Computed values

| Crystal | Case | Functional | Remark | Result |
|---|---|---|---|---|
| CH₂C* dissociation into CH₂* and C* on Rh(111) | - | r2SCAN+rVV10//rev-vdW-DF2 | the same calculation in rev-vdW-DF2 missed its lab check; the slab's lower magnetic state isn't used | activation barrier from the adsorbed reactant 1.56 eV |
| bond scission in adsorbed C₂H₄ to give 2 CH₂* on Mo(111) | - | rev-vdW-DF2 | this method missed its lab check | activation barrier from the adsorbed reactant 0.97 eV; energy of the transition state relative to the gas-phase reactant -0.59 eV |
| reaction Rh(Me-amd)(CO)2* → Rh(Me-amd)(CO)* + CO* on Si-terminated MnP-type RhSi(011) (axes b < a < c) | Me-amd: N,N'-dimethylacetamidinate | RPBE//rev-vdW-DF2 | the saddle has no imaginary mode on a rigid slab | activation barrier from the adsorbed reactant 0.78 eV; energy of the transition state relative to the gas-phase reactant -0.84 eV |
| dissociation of adsorbed CHNH into adsorbed CH and NH on the Al-terminated Al₃Ti(110) surface | - | optB88-vdW//rev-vdW-DF2 | the same calculation in rev-vdW-DF2 missed its lab check | activation barrier from the adsorbed reactant 0.52 eV |
| the reaction CH2N* → HCN* + H* on Si-terminated HfSi(210) (axes b < c < a) | - | RPBE//rev-vdW-DF2 | - | activation barrier from the adsorbed reactant 1.21 eV |
| ligand detachment step on Al₃Ta(110) with Al termination (Ta(CH₃CH(CH₂)CH₃)F₄* → TaF₄* + CH₃CH(CH₂)CH₃*) | - | rev-vdW-DF2 | this method missed its lab check; the barrier may be too low, as DFT didn't follow the whole path | activation barrier from the adsorbed reactant 0.50 eV |
| reaction tmeda* → CH3N(CH3)CH2CHN(CH3)CH3* + H* on Ni/Si-terminated NiSi(010) (axes b < a < c) | tmeda: tetramethylethylenediamine | rev-vdW-DF2 | this method missed its lab check | activation barrier from the adsorbed reactant 1.05 eV; energy of the transition state relative to the gas-phase reactant -0.48 eV |
| reaction Ni(CH2CHCH2)(Cp)* → Ni(CH2CHCH)(Cp)* + H* on Al/Ni-terminated NiAl(110) | - | optB88-vdW//rev-vdW-DF2 | the same calculation in rev-vdW-DF2 missed its lab check | activation barrier from the adsorbed reactant 1.06 eV; energy of the transition state relative to the gas-phase reactant 0.37 eV |